Simulation summary

Formula; Symmetry; Case; Theory; Remark; Result
ZrCrGe; P-62m; -; DFT-HSE06; -; "mean density of states in a window of roughly ±0.2 eV centred on EF 0.336 states/eV per atom; DOS spin polarization near EF -29.46 %; largest on-site spin moment 2.932 μ_B"
orthorhombic Zr₃SnN; Cmcm; (100)-oriented surface, film thickness 6.9 Å; DFT (LDA); -; mean density of states in a window of roughly ±0.2 eV centred on EF 0.884 states/eV per atom
rhombohedral AuCu₂Sn₄; R-3m; (10-11)-oriented surface, film thickness 11.2 Å; DFT-r2SCAN; -; mean density of states in a window of roughly ±0.2 eV centred on EF 0.406 states/eV per atom
orthorhombic GeSSe; Pmm2; -; rVV10; doubtful: it relaxed to a cell whose proportions differ from the given one's by over 8%; "mean density of states in a window of roughly ±0.2 eV centred on EF 0.147 states/eV per atom; shear modulus (VRH average) 10.99 GPa; Young's modulus (Voigt–Reuss–Hill average) 29.29 GPa; ν_VRH 0.332"
tetragonal CaAg₄Zn₂; I4/mmm; (100)-oriented surface, film thickness 10.4 Å; r2SCAN+rVV10; doubtful; mean density of states in a window of roughly ±0.2 eV centred on EF 0.391 states/eV per atom
Hf3Ti2In; Cmmm; -; DFT-r2SCAN; -; mean density of states in a window of roughly ±0.2 eV centred on EF 1.103 states/eV per atom
orthorhombic Ta₅Mo; Cmmm; (010)-oriented surface, film thickness 13.8 Å; DFT (LDA); -; mean density of states in a window of roughly ±0.2 eV centred on EF 1.219 states/eV per atom
orthorhombic Zr₂AuC; Cmcm; -; MVS; -; mean density of states in a window of roughly ±0.2 eV centred on EF 0.535 states/eV per atom
Sc₆Au₅Ag; -; (010)-oriented slab, thickness ≈ 7 Å, indexed as {110} in the underlying cubic cell, Cu substituted for the outermost Au; DFT-r2SCAN; doubtful; mean density of states in a window of roughly ±0.2 eV centred on EF 0.942 states/eV per atom
RhAuIn4; P4/mmm; (101) surface, 11.1 Å film; r2SCAN+SOC; -; mean density of states in a window of roughly ±0.2 eV centred on EF 0.500 states/eV per atom
tetragonal Zr₂ZnIn; I4/mmm; (100)-oriented surface, film thickness 6.5 Å; BEEF-vdW; -; mean density of states in a window of roughly ±0.2 eV centred on EF 1.164 states/eV per atom
hexagonal Tb₂O₃; -; (0001)-oriented surface, film thickness 5.8 Å; DFT-r2SCAN; doubtful: the cells may be in different spin or electronic states, so their differences needn't come from the stated change; "mean density of states in a window of roughly ±0.2 eV centred on EF 2.056 states/eV per atom; DOS spin polarization near EF -100 %; largest on-site spin moment 5.876 μ_B"
orthorhombic TiV₅; Cmmm; -; DFT (LDA); -; mean density of states in a window of roughly ±0.2 eV centred on EF 1.756 states/eV per atom
Hf5In; P4/mmm; (110) surface, 4.4 Å film; MS-B86bl; -; mean density of states in a window of roughly ±0.2 eV centred on EF 1.010 states/eV per atom
YScAuAg; -; (110)-oriented slab, ≈10 Å thick, Ag → Cu substitution at the outermost Ag sites; DFT-PBEsol; -; mean density of states in a window of roughly ±0.2 eV centred on EF 0.907 states/eV per atom
monoclinic Pt₂Ag₅; C2/m; (100)-oriented surface, film thickness 8.9 Å; vdW-DF2; doubtful; mean density of states in a window of roughly ±0.2 eV centred on EF 0.311 states/eV per atom
tetragonal Zr₂TaSi₂; P4/mbm; (100)-oriented surface, film thickness 6.8 Å; DFT-r2SCAN; -; mean density of states in a window of roughly ±0.2 eV centred on EF 0.943 states/eV per atom
monoclinic Ti₂Nb₃N₅; C2/m; -; DFT-PBEsol; -; mean density of states in a window of roughly ±0.2 eV centred on EF 0.439 states/eV per atom
rhombohedral CaLa₂P; R-3m; -; vdW-DF-C09; -; "mean density of states in a window of roughly ±0.2 eV centred on EF 1.289 states/eV per atom; average band velocity magnitude at EF 2.090 10⁵ m/s"
Heusler HfNi₂Sn; -; -; DFT-r2SCAN; -; "mean density of states in a window of roughly ±0.2 eV centred on EF 0.494 states/eV per atom; average band velocity magnitude at EF 4.196 10⁵ m/s"
hexagonal Mo₃Ru₅; P-6m2; (11-20)-oriented surface, film thickness 4.1 Å; DFT-HSE06; -; mean density of states in a window of roughly ±0.2 eV centred on EF 0.653 states/eV per atom
ZrTiPdIn; P4mm; (110) surface, 12.8 Å film; DFT-HSE06; -; mean density of states in a window of roughly ±0.2 eV centred on EF 0.604 states/eV per atom
WPt5Cu4; P4/mmm; (110) surface, 5.9 Å film; DFT-HSE06; -; mean density of states in a window of roughly ±0.2 eV centred on EF 0.428 states/eV per atom
ErZn; -; (110) film, about 7 Å thick; DFT-PBEsol; -; "mean density of states in a window of roughly ±0.2 eV centred on EF 3.863 states/eV per atom; DOS spin polarization near EF -75.03 %; largest on-site spin moment 2.469 μ_B"